## PtRhTa2 [I4/mmm, tetragonal]
r2SCAN results
D(EF) with spin-orbit interaction: 0.63 per eV per atom
cohesive energy with SOC: 6.98 eV atom⁻¹

## NpS4Sn2 [Cmmm, orthorhombic]
r2SCAN+rVV10 results
D(EF) with spin-orbit interaction: 0.07 per eV per atom

## RhSbSc4 [P21/m, monoclinic]
r2SCAN results
D(EF) with spin-orbit interaction: 0.72 per eV per atom

## BiGa2Rh5Y2 [P4/mbm, tetragonal]
r2SCAN results
D(EF) with spin-orbit interaction: 0.25 per eV per atom